Simulation summary

Compound  Space group  Case  Theory  Remark  ΔE_sub [eV]
Rb2VAs2  Ibam  bismuth substitutional on vanadium (Bi_V), substitution level 1/6  GAM  doubtful: it includes the strain energy of another functional's geometry  0.45
InGa3P3As  Amm2  germanium substitutional on gallium (GeGa) (next to 1 As and 3 P), substitution level 1/12  r2SCAN  doubtful  1.73
NaInGe  F-43m  cadmium substitutional on sodium (CdNa), substitution level 1/8  HSE06  doubtful: it includes the strain energy of another functional's geometry  1.05
L12 Pt₃Ag  -  Ag-site Be, 1 in every 8 substituted  PBEsol  -  -1.07